[r²SCAN] half-Heusler MgLiSb: ratio of the best direction's lattice thermal conductivity to the worst's at 300 K by the Boltzmann equation in r2SCAN = 1.00, lattice thermal conductivity in its worst direction at 300 K by the Boltzmann equation in r2SCAN = 10.75 W/(m K), mean width of the phonons, as a share of their frequency, at 300 K by the Boltzmann equation in r2SCAN = 1.6 %, lattice thermal conductivity in its best direction at 300 K by the Boltzmann equation in r2SCAN = 10.75 W/(m K), free path beyond which half of the heat is carried at 300 K by the Boltzmann equation in r2SCAN = 118.6 nm, mean lattice thermal conductivity with one isotope of each element at 300 K by the Boltzmann equation in r2SCAN = 10.91 W/(m K)